First-principles data

Within DFT (PBEsol), a two-dimensional (2D) nanosheet of PtSe2 (biaxial strain ε_∥ = -0.75%) (remark: without LO-TO splitting) is found to have a top zone-centre optical mode of 232 1/cm.